First-principles data

compound & case & theory & remark & nickel 2p3/2 core-electron binding energy shift (ΔCEBE) from the same level in the substrate [eV] & initial-state term of ΔEB(Ni 2p3/2) relative to the substrate line [eV] & final-state term of ΔEB(Ni 2p3/2) relative to the substrate peak [eV] \\
\hline
clean NiSi(010) surface (indexed in Pnma with b as the shortest axis) & surface Ni atom (bonded to 4 Si, and to C and Zn of the adsorbate; 0.2 Å above the adsorbate-free surface's top heavy atom) beside reacted ZnEt2 (split into C2H5Zn (on Ni and Si) and C2H5 (on Si)), adsorbed at a surface density of 0.44 × 10¹⁴ per cm² & r2SCAN ΔSCF on r2SCAN+rVV10 geometries & its lab check passed, but had no case like this; the thin slab distorts; the surface is metastable, as it has a lower form; other products may be lower & -0.82 & -0.77 & -0.05 \\